DFT results

Formula, Space group, System, Method, Volume [Å³/atom]
tetragonal Nb₂AuAl, #139, -, PET-MAD-S 1.6 (machine-learned potential), 17
Zr2CoNiBi2, P-4m2, -, r2SCAN meta-GGA, 20
Sn9Si7, P3m1, +1.5% biaxial strain in the (0001) plane, DFT (PBEsol), 28
rhombohedral Hf₃Zr₃PtCu, #146, -, r2SCAN meta-GGA, 20
monoclinic Tl₃Bi₃Te₅Se, #8, -, r2SCAN meta-GGA, 35
trigonal TiMo₂S₂Se₄, #156, external pressure of 0.5 GPa, r²SCAN+rVV10, 20
rhombohedral Ti₂Se₃, #166, +1% strain applied along the [11-20] axis, optB88-vdW, 21
hexagonal Hf₂CTe, #194, -, OFR2, 17